* tetragonal Tl₂MnSnTe₄ (space group I4̄2m, no. 121): HSE06 hybrid DFT (remark: not the ground state) maximum local spin moment 4.649 μ_B
* Au4Ag2LiCd2 (space group Cm): DFT-LDA (remark: doubtful: it includes the strain energy of another functional's geometry) heat of formation -0.21 eV per atom
* In2GaAl3P6 (space group P3m1), neutral Al vacancy (site 2 of 3), 36-atom cell: CAM-B3LYP (remark: doubtful: the moment doesn't fit the electron count, so bands are partly filled on this k-mesh) computed width of the largest electronic gap close to E_F 0.953 eV, computed highest occupied to lowest unoccupied eigenvalue gap 0.000 eV, total spin magnetic moment of the cell 2 μ_B, maximum local spin moment 0.294 μ_B
* orthorhombic TiGe (space group Cmcm, no. 63), (001) slab, 16.5 Å film: GAM (remark: doubtful: it includes the strain energy of another functional's geometry) surface energy 1.51 J/m2
* orthorhombic ZrIrGa₂ (space group Cmcm, no. 63): SevenNet-l3i5 (machine-learned potential) volume 17.1 Å³/atom
* cubic Ca₃AlO (space group Pm3̄m, no. 221), Zn-for-Ca substitution, 1 in 24: HSE06 hybrid DFT (remark: doubtful: it includes the strain energy of another functional's geometry) substitutional energy 1.85 eV
* tetragonal RhCu₃ (space group I4/mmm, no. 139), Li-for-Cu substitution (site 1 of 2), 1 in 24: DFT (PBEsol) density of states within about 0.4 eV of the Fermi energy 0.867 states/eV per atom
* monoclinic HfTiS₂Se₂ (space group C2/m, no. 12), freestanding sheet, 4 layers: rVV10 density of states within about 0.2 eV of the Fermi energy 0.099 states/eV per atom
* LiTl2FeF6 (space group Fm-3m): PBEsol+DMFT maximum long-time d-shell magnetic moment in the paramagnetic phase 4.823 μ_B, max. d-shell μ_inst 4.839 μ_B
* rhombohedral Sr₂PAt (space group R3̄m, no. 166): B1WC computed width of the largest electronic gap close to E_F 2.229 eV, computed highest occupied to lowest unoccupied eigenvalue gap 2.229 eV
* hexagonal Y₃AuAl₃Ge₂ (space group P6̄2m, no. 189), (101̄0) slab, 18.1 Å film: DFT (PBEsol) density of states within about 0.2 eV of the Fermi energy 0.464 states/eV per atom
* tetragonal Zn₂SnSiN₄ (space group I4̄, no. 82), neutral Sn vacancy, 40-atom cell: WC (remark: doubtful) computed width of the largest electronic gap close to E_F 0.463 eV